Computed values

When BiSbSe2Te (R3m, No. 160) is calculated with PET-OMat-S+D3(BJ) (machine-learned potential), the heat of formation is -0.3 eV atom⁻¹.